First-principles data

1. m-HfO2, S_O–Zr_Hf pair, charge -1, spin 1/2, on the O site with 3 Hf at a mean 2.08 Å, about C1 symmetry, nucleus: Zr with 6 O at 2.18 to 2.28 Å and 1 S at 2.40 Å, part of the defect and with the most spin: PBEsol on HSE06 geometries (remark: hardly checked against measurements for such a metal; the orbital term is left out, and may be large; the isotropic part lacks core polarization) axial hyperfine parameter b of ⁹¹Zr (defined by A∥ = a + 2b) 10.6 MHz
2. one Au atom on free-standing monolayer 1H-MoS2 with two S vacancies, one in each face and as close as they can be, at 4% biaxial tension, at the transition state for passing through: r²SCAN+rVV10 distance from the sheet's mid-plane 0.00 Å, QTAIM charge of Au -0.71 e, Hirshfeld moment on Au 0.01 μ_B, net spin moment 1 μ_B, minimum Au–Mo distance 2.40 Å, E_def(sheet) 2.10 eV
3. amorphous In-Ga oxide (In:Ga = 2:1), O atom (bonded to 1 In and 2 Ga; 3.93 Å from the defect) at an O vacancy holding two H (charge +2; as one H on metal and a hydroxyl; the missing O was bonded to 2 In and 1 Ga; nearest metals Ga at 1.9 Å, In at 2.2 Å, In at 2.2 Å, In at 3.4 Å and In at 3.7 Å): HSE06 on r²SCAN geometries (remark: such values missed their lab check; a learned potential made the glass) C_Q(¹⁷O) 6.40 MHz
4. amorphous In-Ga oxide (In:Ga = 1:2), Ga atom (neighbours O at 1.87, 1.89, 1.90, 1.91 and 2.34 Å; nearest metal Ga at 2.86 Å), defect-free, quenched sample 5: HSE06 ΔSCF on r²SCAN geometries (remark: not checked against measurements; a learned potential made the glass) gallium 2p core-level binding energy minus its mean value in the film without defects 0.12 eV
5. gallium antimonide (GaSb) [F-43m, #216], under uniaxial tension along [210], all other stress components relaxed: RPBE true axial stress σt under 1% tensile strain 0.62 GPa, true axial stress σt under 2.5% tensile strain 1.52 GPa, true axial stress σt under 5% tensile strain 2.94 GPa, true axial stress σt under 7.5% tensile strain 4.17 GPa, true axial stress σt under 10% tensile strain 5.27 GPa, true axial stress σt under 12.5% tensile strain 6.17 GPa
6. w-AlN, P_N center, spin-polarized, total moment 0 μB at charge state +2 and 1 μB at charge state +1, not the lowest-energy structure but a metastable one at charge state +2: HSE06 (remark: a lower electronic state was found; one vibration describes it poorly; such barriers missed their lab check, and real ones can be far lower) classical electron-capture energy barrier from the crossing of the configuration-coordinate curves, initial charge +2 1.87 eV, classical hole capture barrier at charge +1 from the configuration coordinate diagram 0.29 eV
7. outward hopping of O at the Si termination of ZrSi2(021), axes c < a < b, the most weakly bound atom of an adsorbed layer of 4.9 O atoms/nm² (3 per cell), with the others left on the surface, from its most stable site up to 2.58 Å deep to that on the surface: r²SCAN+rVV10 on rescaled rev-vdW-DF2 geometries (remark: not checked against measurements) overall activation barrier Ea (not ZPE-corrected) 0.84 eV
8. β-Si3N4, V_N–H_i pair, N site type: 3 × Si at mean 1.73 Å, spin polarization 0 μB at q = 0 and 1 μB at q = -1, metastable minimum used for q = -1: HISS (remark: one charge is never the lowest (negative U); such barriers missed their lab check, and real ones can be far lower) classical electron-capture energy barrier from the crossing of the configuration-coordinate curves, initial charge 0 0.04 eV, Marcus barrier height for electron trapping at the defect with charge 0 0.03 eV
9. gallium arsenide (GaAs) [F-43m, #216], substitutional Ge on the As site at a perfect screw dislocation, Burgers vector 1/2⟨110⟩, line along ⟨110⟩, core structure: glide set, reconstructed with a double period, one defect per 16.0 Å of line: HSE06 on r²SCAN geometries (remark: the same calculation in r2SCAN missed its lab check in Si) defect–dislocation binding energy for q = -1, positive for attraction 0.55 eV
10. amorphous InGaZnO4 with a low mass density of 5.24 g cm⁻³, O atom (neighbours Ga at 1.85 Å (which has 4 O), In at 2.02 Å (5 O), In at 2.08 Å (5 O)), pristine, quenched model 6, 1 eV broadening, energies calibrated against the measured ZnO peak: r²SCAN with half a core hole (remark: such values missed their lab check; a learned potential made the glass) O K-edge absorption onset at a cross section of 0.25 Mb 531.75 eV, centre of gravity of the oxygen K-edge X-ray absorption spectrum over 528–548 eV 538.86 eV, E_peak (O K-edge XAS, peak 1 of 2) 533.1 eV, O K-edge XAS peak position (peak 2 of 2) 538.8 eV
11. RhCl(CO) adsorbed on Rh(100): r²SCAN+rVV10//rev-vdW-DF2 (remark: the same calculation in rev-vdW-DF2 missed its lab check) formation energy with Rh(s), CH4(g), H2O(g), HCl(g) and H2(g) as reference species -0.02 eV
12. baddeleyite (ZrO2), Al_Zr–C_O pair, charge 0, spin 1/2, on the O site with 3 Zr at a mean 2.09 Å, about C1 symmetry, nucleus: O with 1 C at 1.45 Å and 3 Zr at 2.15 to 2.29 Å, 1.45 Å from the atom with the most spin: HSE06 (remark: this charge is never the stable one) ¹⁷O A-tensor eigenvalue of smallest magnitude 3.43 MHz, intermediate-magnitude principal value of the ¹⁷O hyperfine tensor 5.84 MHz, principal component of A(¹⁷O) with the largest absolute value -35.4 MHz, core-polarisation term of the isotropic ¹⁷O HFCC 9.91 MHz